Calculated properties

Compound & Space group & Case & Method & Result \\
\hline
Hf2TiCrN4 & P-3m1 & 1 + 1 superlattice & GGA-PBE & average DOS within approximately ±0.4 eV of the Fermi level 0.388 states/eV per atom; electron spin polarization in an energy window around EF 10.35 %; maximum spin magnetic moment on a single atom 2.278 μB \\
TiAl3-type NbGa₃ & - & - & GGA-PBE & average DOS within approximately ±0.4 eV of the Fermi level 0.212 states/eV per atom \\